Ca2PdSn (space group P4/mmm)
functional: DFT-HSE06
remark: doubtful
density of states within about 0.2 eV of the Fermi level: 0.319 states/eV per atom
mean Fermi velocity: 7.343 10⁵ m/s

hexagonal WC (space group P-6m2), +2.4% uniaxial deformation along [0001], cell otherwise fixed
functional: WC
density of states within about 0.2 eV of the Fermi level: 0.138 states/eV per atom

Sc<sub>2</sub>AgCu (space group Cmcm)
functional: DFT-HSE06
density of states within about 0.2 eV of the Fermi level: 0.530 states/eV per atom

Ta<sub>2</sub>Mo<sub>3</sub> (space group R-3m)
functional: r2SCAN+SOC
density of states within about 0.2 eV of the Fermi level: 0.442 states/eV per atom

VCo (space group Cmmm)
functional: WC
density of states within about 0.2 eV of the Fermi level: 1.168 states/eV per atom
mean Fermi velocity: 2.236 10⁵ m/s
spin polarisation near the Fermi level: -2.70 %
largest spin moment on one atom: 0.161 μB

Pd4AuSn (space group C2/m), +1.5% uniaxial strain along [001], other dimensions held
functional: r2SCAN+SOC
density of states within about 0.2 eV of the Fermi level: 0.385 states/eV per atom
energy relative to the unstrained cell: 2.263 meV/atom
uniaxial stress, positive in tension: 2.925 GPa

ScZr<sub>4</sub>TaSi<sub>4</sub> (space group P4/m)
functional: MS1
density of states within about 0.2 eV of the Fermi level: 0.738 states/eV per atom

WPt<sub>2</sub>Ni<sub>2</sub> (space group C2/m)
functional: PBEsol+SOC
density of states within about 0.2 eV of the Fermi level: 0.758 states/eV per atom